Formula	System	Functional	Remark	Result
surface reaction CH₃CH(CH₃)NCC_ads → CH₃CH(CH₃)N_ads + C2_ads at the Co/Si-terminated (110) surface of CoSi₂	-	optB88-vdW//rev-vdW-DF2	not checked against measurements	reaction energy (each species adsorbed separately) -0.42 eV
otherwise clean Si(001)-2×1, with one C atom in the nearest like top site that isn't bonded to the site	reaction SiH3* → SiH2* + H* (decomposition of an adsorbed fragment; the group's H moves to a surface Si atom that is three or more bonds from its site) at the two atoms of one dimer (Si-SiH3 and Si-H), 2.36 nm² cell	HSE06-D3(BJ)//r2SCAN+rVV10	not checked against measurements; a bare dimer is flat rather than buckled in some state	reaction energy 0.61 eV; reaction energy (to the product, at the best site found) -0.76 eV
surface reaction Hf(NH₂)Br₄(ads) → Hf(HBr)(NH)Br₃(ads) on HfN(100) with Hf/N termination	-	optB88-vdW//rev-vdW-DF2	this method puts whole depositions too far uphill	reaction energy (each species adsorbed separately) 1.70 eV
the reaction Al(EtCp)I* → Al(EtCp)* + I* on Al-terminated Ni2Al3(10-11)	-	optB88-vdW//rev-vdW-DF2	this method puts whole depositions too far uphill	reaction energy (each species adsorbed separately) -0.24 eV
*CH₃CH → *CH₃C + *H over Ir(100)	-	optB88-vdW//rev-vdW-DF2	not checked against measurements	reaction energy (each species adsorbed separately) -0.70 eV
the reaction SiF2I2* → SiFI2* + F* on Si/Ti-terminated Ti5Si3(0001)	-	optB88-vdW//rev-vdW-DF2	not checked against measurements; the program warned about an electronic state; an adsorbate has partly split	reaction energy (each species adsorbed separately) -1.51 eV
dissociation of adsorbed O₂ into 2 adsorbed O on Rh(111) precovered with 1.3 hexafluoroacetylacetonate per nm²	1.57 nm² cell, hfac: hexafluoroacetylacetonate	optB88-vdW//rev-vdW-DF2	not checked against measurements	reaction energy (each species adsorbed separately) -2.61 eV
(2×1)-reconstructed Si(100) carrying one F on every dimer atom	etch step (*Si)2(*SiF)SiF + F(g) → (*Si)2SiF2 + *SiF• (F• breaking the Si-Si dimer bond), surface unit cell of 1.18 nm²	RPBE//r2SCAN+rVV10	not checked against measurements	reaction energy (from the separated reactants to the product) -3.57 eV
non-crystalline La₂Hf₂O₇	reaction La-O + NH3 → La-NH2 + H-O of one molecule with one La-O bond, one typical site: 2.57 Å bond, attacked La with 6 O neighbors, leaving O with 4 La neighbors, angles to the bond 97°, 98° and 146°	r2SCAN on r2SCAN+rVV10 geometries	the same calculation in r2SCAN+rVV10 missed its lab check on reaction energies; a learned potential made the glass; other bonds change too; the search is unsure in glasses with a metal; the attacked bond doesn't fully break	reaction energy (from the free gas and the empty glass, negative if favourable) 1.13 eV
the reaction Al(acac)* → Al* + acac* on Pt(111)	acac: acetylacetonate	r2SCAN+rVV10//rev-vdW-DF2	this method puts whole depositions too far uphill	reaction energy (each species adsorbed separately) 2.04 eV
Ge(100)-(2×1), with one H on each dimer atom	etch step (*Ge)2(*GeH)GeF + F(g) → (*Ge)2GeF2 + *GeH• (F• breaking the Ge-Ge dimer bond), 1.28 nm² cell	rev-vdW-DF2//r2SCAN+rVV10	not checked against measurements	reaction energy (from the separated reactants to the product) -3.54 eV
ZnF2(110) with one added ZnF2 unit	ligand transfer F* + Sn(acac)2 → acac* + SnF(acac), which hands acac to the added Zn atom (originally bonded to 5 F), 1.65 nm² cell	r2SCAN+rVV10	not checked against measurements	reaction energy (from the separated reactants to the separated products) -1.17 eV; reaction energy (from the separated reactants to the adsorbed products, before desorption) -1.60 eV; desorption energy of the gaseous product 0.43 eV